Computed values

Within HSE06, Ta_{i} in α-AlF3 in R-3c is found to have a dNN(Ta–F) at q = +5 of 1.87 Å, a dNN(Ta–F) at q = +4 of 2.00 Å, a dNN(Ta–F) at q = +3 of 2.07 Å, a dNN(Ta–F) at q = +2 of 2.02 Å, a dNN(Ta–F) at q = +1 of 2.11 Å and a dNN(Ta–F) at q = 0 of 1.97 Å.